Calculated properties

HSE06 predicts that Ge on Si's site next to O on N's site in beta-Si3N4 in P63/m (charge 0, spin 1/2, on the N site with 3 Si at a mean 1.73 Å, about Cs symmetry, nucleus: Si with 4 N at 1.71 to 1.76 Å, 2.78 Å from the atom with the most spin, mean of 2 alike) (remark: this charge is never the stable one; the isotropic part lacks core polarization) has a ²⁹Si HFC A$_{xx}$ (principal value of smallest magnitude) of 0.09 MHz, a middle principal silicon-29 HFC value by magnitude of 0.34 MHz and a largest-magnitude principal component of A(²⁹Si) of -3.09 MHz.